Computed values

the reaction Mo((CH3)3CN)2(N(CH3)2)2* → Mo((CH3)3CN)2(N(CH3)2)* + N(CH3)2* on Mo(110) precovered with 5.7 CH3 per nm², 1.75 nm² cell | optB88-vdW//rev-vdW-DF2 (remark: the same calculation in rev-vdW-DF2 missed its lab check on clean surfaces' barriers; the saddle has no imaginary mode on a rigid slab; getting through the layer probably has a higher barrier) | activation barrier from the adsorbed reactant 0.58 eV | energy of the transition state relative to the gas-phase reactant -0.55 eV
decomposition of adsorbed Mo(NH3)P(PF3)3 to adsorbed MoP(PF3)3 and NH3 over the Mo/N-terminated (001) surface of β-Mo2N | r2SCAN+rVV10//rev-vdW-DF2 (remark: the same calculation in rev-vdW-DF2 missed its lab check) | activation barrier from the adsorbed reactant 0.14 eV
reaction Ru(CH2CHCHCH2)(PhEt)* → Ru(CH2CHCHCH)(PhEt)* + H* on Ru(0001), PhEt: ethylbenzene | RPBE//rev-vdW-DF2 (remark: a bond is so stretched that an adsorbate may be little more than its pieces) | activation barrier from the adsorbed reactant 0.59 eV
*BH2N(C(CH3)(NCH(CH3)2))(CH(CH3)2) → *iPr-amd + *BH2 step on copper (111), iPr-amd: N,N'-diisopropylacetamidinate | rev-vdW-DF2 (remark: this method missed its lab check; a lower, chelated state may have been missed) | activation barrier from the adsorbed reactant 1.21 eV
elementary step Al(C2H5)(acac)(ads) → Al(C2H5)(ads) + acac(ads) on NiAl(100) with Al termination, acac: acetylacetonate | rev-vdW-DF2 (remark: this method missed its lab check; the saddle has no imaginary mode on a rigid slab) | activation barrier from the adsorbed reactant 0.92 eV
splitting of adsorbed SiCl2I2 into adsorbed SiClI2 and one chlorine adatom on the silicon-terminated (210) face of HfSi (axis lengths b < c < a) | r2SCAN+rVV10//rev-vdW-DF2 (remark: the same calculation in rev-vdW-DF2 missed its lab check; a pose with a barely broken bond is lower; it probably has a faster way to split) | activation barrier from the adsorbed reactant 0.26 eV
the reaction MoF5* → MoF4* + F* on Mo/Si-terminated tetragonal MoSi2(110) | optB88-vdW//rev-vdW-DF2 (remark: the same calculation in rev-vdW-DF2 missed its lab check; it probably has a faster way to split) | activation barrier from the adsorbed reactant 0.42 eV | energy of the transition state relative to the gas-phase reactant -3.15 eV
reaction Ir(Me-amd)(CO)2* → Ir(CO)2* + Me-amd* on Ir(111) precovered with 5.0 C2H5 per nm², 1.61 nm² cell, Me-amd: N,N'-dimethylacetamidinate | rev-vdW-DF2 (remark: this method missed its lab check on clean surfaces' barriers; the barrier may be far too high, as the path may not begin at the reactant's lowest pose; the saddle has no imaginary mode on a rigid slab; the saddle is mainly another motion than the bond's breaking) | activation barrier from the adsorbed reactant 1.42 eV | energy of the transition state relative to the gas-phase reactant 0.11 eV | energy of the transition state less that on the clean surface, both relative to the gas 3.19 eV
dissociation of SiH4* into SiH3* and H* on the Si-terminated C54 TiSi2(111) surface precovered with 15.4 F atoms/nm², periodic surface cell of 1.36 square nanometres | optB88-vdW//rev-vdW-DF2 (remark: the same calculation in rev-vdW-DF2 missed its lab check on clean surfaces' barriers; the surface itself rearranges; the layer rearranges into a lower form than its reference; the layer has a lower arrangement that the search missed; counts from the reactant's rearranged layer; may include a further rebuilding of the surface; the barrier may be too low, as DFT didn't follow the whole path) | activation barrier from the adsorbed reactant 1.44 eV
reaction Co(CH3CH(CH2)CH3)(tmeda)Cl* → Co(CH3C(CH2)CH3)(tmeda)Cl* + H* on Al/Co-terminated CoAl(110), tmeda: tetramethylethylenediamine | rev-vdW-DF2 (remark: this method missed its lab check; a bond is so stretched that an adsorbate may be little more than its pieces; the barrier may be far too high, as the path may not begin at the reactant's lowest pose) | activation barrier from the adsorbed reactant 0.72 eV
AlClF* → AlCl* + F* on D0₂₃-ZrAl3(110), Al-terminated | optB88-vdW//rev-vdW-DF2 (remark: the same calculation in rev-vdW-DF2 missed its lab check) | activation barrier from the adsorbed reactant 0.54 eV
SiCl3F* dissociation to SiCl3* + F* on the CoSi2(110) surface exposing both Co and Si | optB88-vdW//rev-vdW-DF2 (remark: the same calculation in rev-vdW-DF2 missed its lab check; the path may rise further; only an estimate, as no saddle converged) | activation barrier from the adsorbed reactant 0.74 eV | energy of the transition state relative to the gas-phase reactant 0.22 eV
dissociation of adsorbed SiH3N(CH3)2 into adsorbed SiH2N(CH3)2 and adsorbed H on Ni-terminated δ-Ni2Si(100), axes ordered b < a < c, at a PF3 precoverage of 2.9 nm⁻², periodic surface cell of 1.05 square nanometres | optB88-vdW//rev-vdW-DF2 (remark: the same calculation in rev-vdW-DF2 missed its lab check on clean surfaces' barriers; the layer rearranges into a higher form than its reference, and a lower one may exist; an adsorbed state may be short-lived; it may split as it lands) | activation barrier from the adsorbed reactant 0.14 eV
reaction Cu(P(CH3)3)(Cp)* → Cu(cyclo[CCHCHCHCH])(P(CH3)3)* + H* on Al-terminated θ-CuAl2(001) precovered with 16.4 H per nm², periodic surface cell of 1.83 square nanometres | r2SCAN+rVV10//rev-vdW-DF2 (remark: the same calculation in rev-vdW-DF2 missed its lab check on clean surfaces' barriers; the surface itself rearranges; the layer rearranges into a higher form than its reference, and a lower one may exist; may include a further rebuilding of the surface) | activation barrier from the adsorbed reactant 1.42 eV | energy of the transition state relative to the gas-phase reactant 0.31 eV | energy of the transition state less that on the clean surface, both relative to the gas 1.10 eV
dissociation of adsorbed CH2CHCH2O into adsorbed CH2CHCH2 and O on Ni(111) | optB88-vdW//rev-vdW-DF2 (remark: the same calculation in rev-vdW-DF2 missed its lab check) | activation barrier from the adsorbed reactant 0.47 eV
SiIOCH3* → SiOCH3* + I* elementary reaction on Si-terminated ZrSi2 ((021) facet, axes c < a < b) | r2SCAN+rVV10//rev-vdW-DF2 (remark: the same calculation in rev-vdW-DF2 missed its lab check) | activation barrier from the adsorbed reactant 0.27 eV